Calculated properties

Q: What does LAK ΔSCF on r²SCAN geometries give for a Zn atom (neighbours O at 1.90, 1.97 and 2.03 Å; H at 1.78 Å; nearest metal Zn at 3.01 Å; 1.78 Å from the defect) at an O vacancy holding two H (charge +2; as one H on metal and a hydroxyl; the missing O was bonded to 3 In and 1 Zn; nearest metals In at 1.8 Å, Zn at 2.0 Å, In at 2.4 Å, In at 2.6 Å and Ga at 3.5 Å) in a-InGaZnO4 (remark: not checked against measurements; a learned potential made the glass; includes a lasting rearrangement of the glass; without the cell's charged background, about 0.2 eV higher per unit of positive charge)?
A: The Zn 2p core-level binding energy shift relative to the Zn average in the defect-free film is 1.32 eV.

Q: What does PBEsol ΔSCF on HSE06 geometries give for a Zn atom (bonded to 4 O at 1.93 to 2.13 Å; 4.1 Å from the defect's centre; 3.2 Å into the amorphous InGaZnO4 from the interface) at a Ga vacancy with added H (charge 0; 2.8 Å into the amorphous InGaZnO4 from the interface) in a stack of amorphous InGaZnO4 with an amorphous SiO2 overlayer (remark: atoms' shifts narrowly missed their lab check; one small model of the interface; includes a wider rearrangement of the stack)?
A: The change in the same atom's Zn 2p binding energy on introducing the defect is 0.00 eV, the initial-state Zn 2p binding energy shift relative to the same atom in the defect-free structure is -0.02 eV and the final-state term of ΔE_B(Zn 2p) relative to the same atom in the defect-free model is 0.02 eV.

Task: estimate the PBEsol ΔSCF on r²SCAN geometries result for a complex of the Zn self-interstitial and a Cu substitutional on Zn in zinc(II) oxide (ZnO) (charge +1, atom: Zn with 4 O at 1.90 to 2.24 Å, 1 Cu at 2.27 Å and 2 Zn at 2.65 Å, part of the defect) (remark: such values missed their lab check, which had only other elements).
Answer: Zn 2p XPS chemical shift relative to the defect-free host 1.07 eV

Task: estimate the r²SCAN ΔSCF result for a Zn atom (neighbours O at 1.88, 1.88 and 2.01 Å; nearest metal Zn at 2.91 Å; 1.94 Å from the defect) at an O vacancy (charge +2; the missing O was bonded to 1 Ga and 2 Zn; nearest metals Zn at 1.9 Å, Zn at 2.1 Å, Ga at 2.6 Å, Ga at 3.1 Å and Zn at 3.2 Å) in non-crystalline In–Ga–Zn oxide with [In]:[Ga]:[Zn] = 1:1:2 (remark: not checked against measurements; a learned potential made the glass; without the cell's charged background, about 0.2 eV higher per unit of positive charge).
Answer: Zn 2p core-level binding energy shift relative to the Zn average in the defect-free film 0.61 eV

Task: estimate the HSE06 ΔSCF on r²SCAN geometries result for a Zn atom (with a share of the trapped electrons; neighbours O at 1.94, 2.03 and 2.20 Å; nearest metal Ga at 2.57 Å; 1.75 Å from the defect) at an O vacancy (charge 0; the missing O was bonded to 2 Ga and 2 Zn; nearest metals Zn at 1.7 Å, Ga at 1.8 Å, Ga at 1.8 Å, Zn at 2.6 Å and Zn at 3.1 Å) in a-Ga-Zn-O (cation ratio Ga:Zn = 1:1) (remark: not checked against measurements; a learned potential made the glass).
Answer: Zn 2p core-level binding energy shift relative to the Zn average in the defect-free film 0.38 eV

Q: What does LAK ΔSCF on r²SCAN geometries give for a Zn atom (neighbours O at 1.92, 1.96 and 1.98 Å; H at 1.68 Å; nearest metal Zn at 2.89 Å; 1.68 Å from the defect) at an O vacancy holding one H (charge -1; as H on metal; the missing O was bonded to 1 In and 2 Zn; nearest metals Zn at 1.9 Å, Zn at 1.9 Å, In at 2.5 Å, Zn at 3.0 Å and Ga at 3.1 Å) in non-crystalline In–Ga–Zn oxide with [In]:[Ga]:[Zn] = 1:1:4 (remark: not checked against measurements; a learned potential made the glass; metals trap two of the electrons, and in HSE06 such forms are almost never as stable as charge +1; includes a lasting rearrangement of the glass; without the cell's charged background, about 0.2 eV higher per unit of positive charge)?
A: The Zn 2p core-level binding energy shift relative to the Zn average in the defect-free film is 0.08 eV.

Task: estimate the r²SCAN ΔSCF result for a Zn atom (neighbours O at 1.92, 2.01 and 2.13 Å; H at 1.59 Å; nearest metal Zn at 2.86 Å; 1.59 Å from the defect) at interstitial H (charge -1; as H on metal; nearest metals Zn at 1.6 Å, Zn at 1.7 Å, In at 2.9 Å, In at 3.1 Å and Zn at 3.3 Å) in non-crystalline In–Ga–Zn oxide with [In]:[Ga]:[Zn] = 2:1:3 (remark: not checked against measurements; a learned potential made the glass; usually not the lowest form at this charge; without the cell's charged background, about 0.2 eV higher per unit of positive charge).
Answer: Zn 2p core-level binding energy shift relative to the Zn average in the defect-free film 0.41 eV

Task: estimate the HSE06 ΔSCF on r²SCAN geometries result for a Zn atom (neighbours O at 1.89, 1.99 and 2.08 Å; H at 1.56 Å; nearest metal Zn at 2.80 Å; 1.56 Å from the defect) at an O vacancy holding one H (charge -1; as H on metal; the missing O was bonded to 4 Zn; nearest metals Zn at 1.7 Å, Zn at 2.1 Å, Zn at 2.2 Å, Zn at 2.7 Å and Ga at 3.1 Å) in a-Ga-Zn-O (cation ratio Ga:Zn = 1:5) (remark: not checked against measurements; a learned potential made the glass; it may ionize in a larger cell; metals trap two of the electrons, and in HSE06 such forms are almost never as stable as charge +1; without the cell's charged background, about 0.2 eV higher per unit of positive charge).
Answer: Zn 2p core-level binding energy shift relative to the Zn average in the defect-free film -0.40 eV

Task: estimate the LAK ΔSCF on r²SCAN geometries result for a Zn atom (neighbours O at 1.89, 1.97 and 2.07 Å; H at 1.62 Å; nearest metal Zn at 2.62 Å; 1.62 Å from the defect) at an O vacancy holding two H (charge 0; as two H on metals; the missing O was bonded to 2 In, 1 Ga and 1 Zn; nearest metals In at 2.1 Å, In at 2.1 Å, Ga at 2.3 Å, Zn at 2.8 Å and Ga at 3.3 Å) in non-crystalline In–Ga–Zn oxide with [In]:[Ga]:[Zn] = 3:1:2 (remark: not checked against measurements; a learned potential made the glass; includes a lasting rearrangement of the glass).
Answer: Zn 2p core-level binding energy shift relative to the Zn average in the defect-free film -0.35 eV

Q: What does HSE06 ΔSCF on r²SCAN geometries give for a Zn atom (neighbours O at 1.92, 1.94, 1.97 and 2.17 Å; nearest metal Ga at 2.91 Å; 2.41 Å from the defect) at interstitial H (charge +1; as a hydroxyl; nearest metals Zn at 2.3 Å, Zn at 2.4 Å, Ga at 2.5 Å, Zn at 2.5 Å and Zn at 2.6 Å) in a-Ga-Zn-O (cation ratio Ga:Zn = 1:2) (remark: not checked against measurements; a learned potential made the glass; without the cell's charged background, about 0.2 eV higher per unit of positive charge)?
A: The Zn 2p core-level binding energy shift relative to the Zn average in the defect-free film is 0.69 eV.

Q: What does r²SCAN ΔSCF give for a Zn atom (neighbours O at 1.93, 1.95 and 1.97 Å; H at 1.61 Å; nearest metal Zn at 2.60 Å; 1.61 Å from the defect) at interstitial H (charge -1; as H on metal; nearest metals Zn at 1.6 Å, Zn at 1.9 Å, In at 2.7 Å, Zn at 2.9 Å and Zn at 2.9 Å) in amorphous In-Zn oxide (In:Zn = 1:3) (remark: not checked against measurements; a learned potential made the glass; usually not the lowest form at this charge; includes a lasting rearrangement of the glass; without the cell's charged background, about 0.2 eV higher per unit of positive charge)?
A: The Zn 2p core-level binding energy shift relative to the Zn average in the defect-free film is 0.09 eV.

Q: What does LAK ΔSCF on r²SCAN geometries give for a Zn atom (neighbours O at 1.97, 2.01, 2.03 and 2.49 Å; H at 1.66 Å; nearest metal Zn at 3.04 Å; 1.66 Å from the defect) at an O vacancy holding two H (charge 0; as two H on metals; the missing O was bonded to 1 In, 1 Ga and 2 Zn; nearest metals In at 1.9 Å, Ga at 2.0 Å, Zn at 2.1 Å, Zn at 2.2 Å and Zn at 3.6 Å) in non-crystalline In–Ga–Zn oxide with [In]:[Ga]:[Zn] = 2:1:1 (remark: not checked against measurements; a learned potential made the glass)?
A: The Zn 2p core-level binding energy shift relative to the Zn average in the defect-free film is 0.20 eV.

Q: What does PBEsol ΔSCF on HSE06 geometries give for a Zn atom (bonded to 4 O at 1.87 to 2.11 Å; 4.0 Å from the defect's centre; 1.3 Å into the amorphous HfO2 from the interface) at an O vacancy with added F (charge +1; 0.8 Å into the amorphous InGaZnO4 from the interface) in a stack of amorphous InGaZnO4 with an amorphous HfO2 overlayer (remark: atoms' shifts narrowly missed their lab check; one small model of the interface; includes a wider rearrangement of the stack; atoms move off their sites)?
A: The change in the same atom's Zn 2p binding energy on introducing the defect is 0.26 eV, the initial-state Zn 2p binding energy shift relative to the same atom in the defect-free structure is 0.42 eV and the final-state term of ΔE_B(Zn 2p) relative to the same atom in the defect-free model is -0.16 eV.

Q: What does r²SCAN ΔSCF give for a Zn atom (neighbours O at 1.96, 1.97 and 2.14 Å; H at 1.63 Å; nearest metal Zn at 2.90 Å; 1.63 Å from the defect) at interstitial H (charge -1; as H on metal; nearest metals Zn at 1.6 Å, Zn at 1.8 Å, In at 2.6 Å, In at 2.8 Å and Zn at 3.2 Å) in a-In-Zn-O (cation ratio In:Zn = 1:1) (remark: not checked against measurements; a learned potential made the glass; usually not the lowest form at this charge; includes a lasting rearrangement of the glass; without the cell's charged background, about 0.2 eV higher per unit of positive charge)?
A: The Zn 2p core-level binding energy shift relative to the Zn average in the defect-free film is 0.25 eV.

Q: What does LAK ΔSCF on r²SCAN geometries give for the nearest metal to an H on metal at interstitial H (charge -1) in non-crystalline In–Ga–Zn oxide with [In]:[Ga]:[Zn] = 1:3:2 (remark: not checked against measurements; a learned potential made the glass; without the cell's charged background, about 0.2 eV higher per unit of positive charge; some sites aren't minima in HSE06; some sites include a lasting rearrangement of the glass; most sites probably have a lower form)?
A: The average Zn 2p binding energy shift for 10 sites occupied by Zn, with respect to the Zn average in the defect-free film is -0.12 eV, the minimum Zn 2p core-level shift (CLS) across 10 Zn sites, referenced to the mean Zn binding energy in the defect-free film is -0.47 eV and the Zn 2p core-level binding energy shift relative to the Zn average in the defect-free film (maximum over 10 sites where the atom is Zn) is 0.23 eV.

Q: What does r²SCAN ΔSCF give for a Zn atom (neighbours O at 1.94, 2.01 and 2.04 Å; H at 1.67 Å; nearest metal Ga at 2.85 Å; 1.67 Å from the defect) at interstitial H (charge -1; as H on metal; nearest metals Zn at 1.7 Å, Ga at 1.9 Å, Ga at 2.5 Å, Ga at 2.8 Å and Zn at 3.1 Å) in non-crystalline In–Ga–Zn oxide with [In]:[Ga]:[Zn] = 1:2:1 (remark: not checked against measurements; a learned potential made the glass; usually not the lowest form at this charge; includes a lasting rearrangement of the glass; without the cell's charged background, about 0.2 eV higher per unit of positive charge)?
A: The Zn 2p core-level binding energy shift relative to the Zn average in the defect-free film is 0.28 eV.